Calculated properties

With NEVPT2, we obtain for wurtzite MgTe [P63mc] a position of the ⁴A_2(⁴F) → ⁴T_1(⁴F) band of Co²⁺ of 0.643 eV and an E(⁴T_1(P)) of Co²⁺ of 2.25 eV. Calculations on Vac(Cd)[0] in B1 cadmium oxide with r2SCAN meta-GGA yield a net moment change per monovacancy (ΔM_vac) of 0.00 μB.